Computed values

* ordered Cs₁.₅K₀.₅AgSb (No. 6), Sb_{Ag}⁰ defect, vs. pure elements, 32 atoms/cell: LDA (remark: doubtful: it includes the strain energy of another functional's geometry) E_form -0.07 eV
* K3 O9 Sc1 Ta2 (No. 164): r2SCAN+D3(BJ)-ATM ΔE_f -2.70 eV/atom
* As1 Fe4 La2 N2 P1 (No. 38): r²SCAN calculated energy band gap 0.00 eV
* Ag2 La6 Zn1 (No. 164): PET-MAD-S 1.6 (machine-learned potential) c44 7.68 GPa, Poisson's ratio (Hill) 0.418, longitudinal wave speed c_L in a polycrystal 2.558 km s⁻¹, v_t (polycrystal) 0.961 km s⁻¹, θ_D from elastic constants 104.8 K
* Sc2Ti2N3 (P-1), O substituting for N (next to 4 Sc and 2 Ti), 1 in 15: GGA-PBEsol DOS within ~0.4 eV of E_F 0.401 states/eV per atom
* Cu4 Pt3 (No. 139): GGA-PBEsol c33 221.9 GPa, c44 115.5 GPa, Poisson's ratio (Hill) 0.345, longitudinal wave speed c_L in a polycrystal 4.514 km s⁻¹, v_t (polycrystal) 2.197 km s⁻¹, θ_D from elastic constants 312.9 K
* Cu1 K1 O2, film, in (100) orientation,, approximately 9 Å thick, with Rb on the outermost K sites: GGA-PBEsol EA 2.95 eV
* ordered GaTe₀.₂₅Se₀.₂₅S₀.₅ (No. 6), atomically thin sheet, number of layers: 2: LDA calculated smallest direct gap 1.194 eV
* Pd3 Pt2 Zn2 (No. 12): r²SCAN cell length a 8.827 Å, unit-cell parameter b 3.940 Å, lattice constant c 5.883 Å, theoretical density 13.69 g/cm³, mean nearest-neighbour distance 2.628 Å, interaxial angle β in the conventional cell 95.22 deg
* GdNi2 (Fd-3m), neutral O interstitial, 24-atom cell: r²SCAN DOS within ~0.4 eV of E_F 0.576 states/eV per atom, spin polarisation in the vicinity of the Fermi level 23.91 %, largest single-site spin moment (m_max) 7.166 Bohr magnetons
* K2BaCd2Te4 (C2/m): GGA-PBEsol atomic volume 37.2 Å^3/atom
* C5 Hf1 Nb3 W1 (No. 160), Ti_{W} defect, 1 in every 4 substituted: r²SCAN DOS within ~0.4 eV of E_F 0.295 states/eV per atom
* Ag1 Cl6 Cr1 Rb2 (No. 148), Br_{Cl} defect, 1 in every 18 substituted: mTASK net magnetic moment of the simulation cell (spin only) 9 Bohr magnetons, largest single-site spin moment (m_max) 3.336 Bohr magnetons
* ordered Ga₀.₂₅Al₀.₇₅P₀.₂₅As₀.₇₅ (No. 25), Zn_{Ga} defect, 1 in every 4 substituted: r²SCAN (remark: doubtful) ΔE_sub 1.01 eV
* O6 Sr1 V2 (001) surface (No. 15), d_slab = 5.6 Å: r²SCAN EA 5.33 eV
* Al5 Ni4 Ru1 (110) surface (No. 123), d_slab = 6.2 Å: HSE06 (remark: doubtful: it includes the strain energy of another functional's geometry) surface energy 1.88 J/m²